First-principles data

Compound & Symmetry & Theory & Remark & Highest optical phonon frequency at Γ [cm-1] \\
\hline
ordered Cd0.4Zn0.6S0.6Te0.4 & R3m & DFT-PBE & without LO-TO splitting & 303 \\
CdHgSTe & R3m & PET-OMat-S (machine-learned potential) & without LO-TO splitting & 241 \\
GeSb2Se2Te2 & R3m & rVV10 & without LO-TO splitting & 176 \\
AgCuNiSn & F-43m & DFT-r2SCAN & without LO-TO splitting & 184 \\
WMoO4 & Cm & CHGNet 0.3.0+D3(BJ) (machine-learned potential) & without LO-TO splitting & 647 \\
ordered NiGe0.5Si0.5 & Pmc2_1 & MACE-MPA-0 (machine-learned potential) & without LO-TO splitting & 342 \\
ordered Hg0.2Zn0.8Se0.8Te0.2 & Imm2 & SevenNet-l3i5 (machine-learned potential) & without LO-TO splitting & 201 \\
Se2SiO6 & P2_1/c & SevenNet-l3i5 (machine-learned potential) & without LO-TO splitting & 829 \\
ordered InSe0.5S0.5 & R3m & SevenNet-l3i5+D3(BJ) (machine-learned potential) & without LO-TO splitting & 263 \\
LiCo2GaO4 & C2/m & DFT-PBEsol & without LO-TO splitting & 543 \\
MgCu3 & R-3m & EAM (force field) & without LO-TO splitting & 262 \\
TiMoSi2 & Pmn2_1 & PET-MAD-S 1.6 (machine-learned potential) & doubtful: it relaxed to a cell whose proportions differ from the given one's by over 8%; without LO-TO splitting & 464 \\
Co5Ni & P2/m & MEAM (force field) & without LO-TO splitting & 291 \\
ordered Hf0.6Zr0.4S2 & C2/m & PET-MAD-S 1.6+D3(BJ) (machine-learned potential) & without LO-TO splitting & 339 \\
Mn2FeNi & P4mm & PET-OMat-S (machine-learned potential) & without LO-TO splitting & 260 \\
ordered Ga0.5Al0.5Sb & Cm & DFT-PBEsol & without LO-TO splitting & 245 \\
ordered Ta0.5Nb0.5C & P-6m2 & PET-OMat-S (machine-learned potential) & without LO-TO splitting & 660 \\
ScCoSn & Fmmm & SevenNet-0 (machine-learned potential) & doubtful: it relaxed to a cell whose proportions differ from the given one's by over 8%; without LO-TO splitting & 241 \\
Cr3Fe2 & C2/m & MEAM (force field) & without LO-TO splitting & 276 \\
ordered HgS0.5Se0.5 & P3m1 & Stillinger-Weber (force field) & without LO-TO splitting & 339 \\
CoAuC2Se2 & Pc & DFT-PBE & without LO-TO splitting & 597 \\